Computed values

[PET-OMat-S+D3(BJ) (machine-learned potential)] Mo1 Re1 S4 (Pm, No. 6): volume per atom = 17.5 A^3/atom